Computed values

According to r²SCAN+rVV10, N on O's site in free-standing monolayer SnO (remark: such values missed their lab check) has a trap level Et − Ev (+/0) of -0.05 eV, a trap depth Ec − Et (+/0) of 3.47 eV, an ε(+1/0) vs. vacuum of -5.90 eV, a trap level Et − Ev (0/-) of 1.16 eV, a trap depth Ec − Et (0/-) of 2.26 eV and an ε(0/-1) vs. vacuum of -4.69 eV.